| crystal | system | method | remark | barrier to permeation (highest point of the easiest path through the glass, relative to the free gas, median over 5 cells) [eV] | barrier to diffusion (highest point of the easiest path through the glass, relative to the lowest site, median over 5 cells) [eV] |
|---|---|---|---|---|---|
| SiO$_{2}$ in non-crystalline form | one triplet O2 molecule | rev-vdW-DF2 on r2SCAN+rVV10 geometries | not checked against measurements; a learned potential made the glass; the search can miss sites where the gas takes an electron or reacts | 0.60 | 0.85 |